DFT results

We ran GGA-PBEsol on Zr2MoAu (P4/mmm) and found that its volume is 18.6 Å³ per atom.
We ran LDA on tungsten trisulfide (Imma) and found that its volume is 18.2 Å³ per atom.
When L12 trinickel aluminide (-1% uniaxial strain along [001]) is calculated with EAM (force field), the volume is 11.0 Å³ per atom.
We ran SevenNet-0 (machine-learned potential) on CdPbS2 (P4/mmm) and found that its volume is 24.1 Å³ per atom.
We ran PBEsol+D3 on CaAgLaGa (F-43m) and found that its volume is 24.6 Å³ per atom.
We ran vdW-DF on Pb3CdTe4 (P4/mmm) and found that its volume is 36.7 Å³ per atom.
We ran r²SCAN on CuBS2 (I-42d) (+2.25% biaxial strain in the (100) plane) and found that its volume is 14.4 Å³ per atom.
We ran SCAN+rVV10 on ZrTi2Pt3Si3 (P3m1) (+1% biaxial strain in the (0001) plane) and found that its volume is 17.4 Å³ per atom.
We ran GGA-PBEsol on Cs2FeGeTe4 (I-42m) and found that its volume is 35.6 Å³ per atom.
We ran HSE on LaHfN2 (R-3m) and found that its volume is 14.2 Å³ per atom.
When MnSi4 (Im-3m) is calculated with LDA, the volume is 14.2 Å³ per atom.
When ZrCuIn (F-43m) is calculated with MACE-MPA-0 (machine-learned potential), the volume is 20.5 Å³ per atom.
When NaLiMgSe2 (P3m1) is calculated with PBEsol+D3(BJ), the volume is 20.9 Å³ per atom.
We ran HSE on HfZrBi2S2 (Imm2) and found that its volume is 23.3 Å³ per atom.
We ran PET-OMat-S (machine-learned potential) on Rb2AsPSe6 (Imm2) and found that its volume is 34.7 Å³ per atom.
When RuNiAl2 (Fm-3m) is calculated with LDA, the volume is 12.2 Å³ per atom.
When Mg2ZnSi (Amm2) is calculated with GGA-PBEsol, the volume is 18.5 Å³ per atom.
When CsZnI3 (Cmc21) is calculated with PET-MAD-S 1.6 (machine-learned potential), the volume is 44.5 Å³ per atom.
We ran PET-OMAD-S+D3(BJ) (machine-learned potential) on WSeCl4 (P-1) and found that its volume is 23.6 Å³ per atom.
We ran SevenNet-0 (machine-learned potential) on AuTaF6 (P42/mcm) and found that its volume is 15.4 Å³ per atom.
When Mg2CdZn3O6 (P3m1) (-0.8% biaxial strain in the (10-10) plane) is calculated with MACE-MPA-0 (machine-learned potential), the volume is 10.4 Å³ per atom.
When CsKGa2S4 (I422) is calculated with r²SCAN, the volume is 26.0 Å³ per atom.
We ran rVV10 on GaSnSe3 (P-31m) (-0.75% biaxial strain in the (0001) plane) and found that its volume is 26.8 Å³ per atom.
We ran GGA-PBEsol on Sn3Ge3N8 (R-3m) and found that its volume is 11.6 Å³ per atom.